First-principles data

## HfPd4Al3 (R-3m, no. 166), tantalum incorporated on the hafnium sublattice (Ta_Hf), 1 out of 4
r²SCAN+rVV10 results
near-Fermi-level density of states (DOS, window half-width ≈ 0.4 eV): 0.432 states/eV per atom

## NiAs-type AlAs (P63/mmc), Na substituting for Al, 4.17% Na
PBEsol results
near-Fermi-level density of states (DOS, window half-width ≈ 0.4 eV): 0.317 states/eV per atom

## ZrP (R3m), neutral P vacancy (site 2 of 2), 28-atom cell
LDA results
near-Fermi-level density of states (DOS, window half-width ≈ 0.4 eV): 0.401 states/eV per atom

## Sc3S4 (P-1, no. 2)
HSE06 results
near-Fermi-level density of states (DOS, window half-width ≈ 0.4 eV): 0.242 states/eV per atom

## PdV2S2Se4 (C2/m), neutral Se vacancy (3-fold site), 27-atom cell
rVV10 results
near-Fermi-level density of states (DOS, window half-width ≈ 0.4 eV): 0.423 states/eV per atom
spin polarization ratio near the Fermi energy: 10.15 %
net spin magnetisation per cell: 1.515 μ_B
maximum spin magnetic moment on a single atom: 0.548 μ_B

## ZrMnGe2 (P4/nmm, no. 129), zinc incorporated on the manganese sublattice (Zn_Mn), 1 out of 8
HSE06 results
near-Fermi-level density of states (DOS, window half-width ≈ 0.4 eV): 0.293 states/eV per atom
spin polarization ratio near the Fermi energy: -7.04 %
net spin magnetisation per cell: 28.22 μ_B
maximum spin magnetic moment on a single atom: 4.174 μ_B

## TiIn3 (I4/mmm, no. 139), neutral indium on the titanium site (In_Ti), 36 atoms per supercell
PBEsol results
near-Fermi-level density of states (DOS, window half-width ≈ 0.4 eV): 0.502 states/eV per atom

## Zr4NbC5 (R-3m, no. 166)
PBEsol results
near-Fermi-level density of states (DOS, window half-width ≈ 0.4 eV): 0.234 states/eV per atom
VRH shear modulus G: 182.6 GPa
Young's modulus (Voigt–Reuss–Hill average): 441.3 GPa
elastic stiffness coefficient c11: 488.2 GPa
elastic stiffness coefficient c12: 126.5 GPa
elastic stiffness coefficient c13: 142.4 GPa

## Cu2C3S3 (P-1, no. 2)
HSE06 results
remark: doubtful: the average over energy may be far from the value at the Fermi level itself, and can even change the other way
near-Fermi-level density of states (DOS, window half-width ≈ 0.4 eV): 0.126 states/eV per atom

## Mg2Ga (P-62m, no. 189), lead incorporated on the magnesium sublattice (Pb_Mg) (13-fold site), 1 out of 18
r²SCAN+rVV10 results
remark: doubtful
near-Fermi-level density of states (DOS, window half-width ≈ 0.4 eV): 0.310 states/eV per atom

## Ti2C (Fd-3m, no. 227)
r²SCAN-L results
near-Fermi-level density of states (DOS, window half-width ≈ 0.4 eV): 0.540 states/eV per atom

## Hf4O (Pm-3m, no. 221)
optPBE-vdW results
near-Fermi-level density of states (DOS, window half-width ≈ 0.4 eV): 0.759 states/eV per atom

## ScPdSn (P-62c), neutral Sn vacancy, 36-atom cell
rMS-RPBEl results
near-Fermi-level density of states (DOS, window half-width ≈ 0.4 eV): 0.472 states/eV per atom

## MnFeSi4 (P4/mmm, no. 123)
r²SCAN results
near-Fermi-level density of states (DOS, window half-width ≈ 0.4 eV): 0.369 states/eV per atom
spin polarization ratio near the Fermi energy: -14.47 %
maximum spin magnetic moment on a single atom: 0.771 μ_B

## VPt14Ni (P4/mmm, no. 123), neutral vacant platinum site (Va_Pt) (site 4 of 5), 32 atoms per supercell
r²SCAN+rVV10 results
near-Fermi-level density of states (DOS, window half-width ≈ 0.4 eV): 1.074 states/eV per atom
spin polarization ratio near the Fermi energy: -8.77 %
net spin magnetisation per cell: 4.106 μ_B
maximum spin magnetic moment on a single atom: 1.083 μ_B

## ordered Ta3.5Nb0.5N3 (C2/m, no. 12)
PBEsol results
near-Fermi-level density of states (DOS, window half-width ≈ 0.4 eV): 0.341 states/eV per atom
VRH shear modulus G: 166.3 GPa
Young's modulus (Voigt–Reuss–Hill average): 427.1 GPa
maximum phonon frequency at Γ (simulation cell): 646.6 cm⁻¹
ΔE_mix vs. I4/mmm Nb4N3 and I4/mmm Ta4N3: 0.567 meV atom⁻¹
Poisson's ratio (Voigt–Reuss–Hill average): 0.284

## NpAl4 (Imma, no. 74), indium incorporated on the aluminum sublattice (In_Al) (11-fold site), x_In = 12.5%
r²SCAN results
remark: not the ground state
near-Fermi-level density of states (DOS, window half-width ≈ 0.4 eV): 0.519 states/eV per atom
spin polarization ratio near the Fermi energy: 24.43 %
net spin magnetisation per cell: 8.034 μ_B
maximum spin magnetic moment on a single atom: 3.732 μ_B

## SrIrCoSi2 (I-4m2, no. 119)
LDA results
near-Fermi-level density of states (DOS, window half-width ≈ 0.4 eV): 0.443 states/eV per atom

## AlB2-type ZrB2, niobium incorporated on the zirconium sublattice (Nb_Zr), 1 out of 8
r²SCAN+SOC results
near-Fermi-level density of states (DOS, window half-width ≈ 0.4 eV): 0.144 states/eV per atom

## LaYGa2 (P4/mmm), Cd substituting for Ga, 1 in 16
r²SCAN+SOC results
near-Fermi-level density of states (DOS, window half-width ≈ 0.4 eV): 0.538 states/eV per atom

## D0c Pt3Al
r²SCAN results
near-Fermi-level density of states (DOS, window half-width ≈ 0.4 eV): 0.481 states/eV per atom

## Ca4Zn3In (I4/mmm), neutral Ca-on-In antisite, 32-atom cell
LDA results
near-Fermi-level density of states (DOS, window half-width ≈ 0.4 eV): 0.688 states/eV per atom

## MgPt6Al (P4/mmm), neutral Mg-on-Pt antisite (next to 4 Al and 8 Pt), 32-atom cell
vdW-DF-cx results
near-Fermi-level density of states (DOS, window half-width ≈ 0.4 eV): 0.637 states/eV per atom

## A15 Nb3Rh, copper incorporated on the rhodium sublattice (Cu_Rh), 1 out of 8
MS0 results
near-Fermi-level density of states (DOS, window half-width ≈ 0.4 eV): 0.859 states/eV per atom

## RhCu5 (R32, no. 155), neutral vacant rhodium site (Va_Rh), 24 atoms per supercell
PBEsol results
near-Fermi-level density of states (DOS, window half-width ≈ 0.4 eV): 0.480 states/eV per atom

## Ca6PdAu5 (C2/m, no. 12), barium incorporated on the calcium sublattice (Ba_Ca) (next to 6 Au and 2 Pd), 1 out of 18
optB88-vdW results
near-Fermi-level density of states (DOS, window half-width ≈ 0.4 eV): 0.571 states/eV per atom

## Ba3SrZn8Al2Sn6 (Fmm2)
LDA results
remark: doubtful
near-Fermi-level density of states (DOS, window half-width ≈ 0.4 eV): 0.265 states/eV per atom

## BaLaAl2Ge2 (P-3m1, no. 164), gallium incorporated on the aluminum sublattice (Ga_Al), 1 out of 8
vdW-DF-cx results
near-Fermi-level density of states (DOS, window half-width ≈ 0.4 eV): 0.433 states/eV per atom

## ordered AlP0.5As0.5 (C2/m, no. 12), neutral vacant arsenic site (Va_As), 32 atoms per supercell
HSE06 results
near-Fermi-level density of states (DOS, window half-width ≈ 0.4 eV): 0.106 states/eV per atom

## LaCo4B (P6/mmm, no. 191), calcium incorporated on the lanthanum sublattice (Ca_La) (20-fold site), 1 out of 6
r²SCAN results
near-Fermi-level density of states (DOS, window half-width ≈ 0.4 eV): 0.810 states/eV per atom
spin polarization ratio near the Fermi energy: -54.51 %
net spin magnetisation per cell: 25.64 μ_B
maximum spin magnetic moment on a single atom: 1.957 μ_B

## Nb2MnSi2 (P4/mbm, no. 127)
r²SCAN+rVV10 results
remark: not the ground state
near-Fermi-level density of states (DOS, window half-width ≈ 0.4 eV): 0.418 states/eV per atom
spin polarization ratio near the Fermi energy: 29.35 %
maximum spin magnetic moment on a single atom: 3.456 μ_B

## HfV8MoW2 (P3m1, no. 156)
PBEsol results
near-Fermi-level density of states (DOS, window half-width ≈ 0.4 eV): 0.752 states/eV per atom
ΔE_mix vs. P3m1 HfV8W3 and P3m1 HfV8Mo3: 0.386 meV atom⁻¹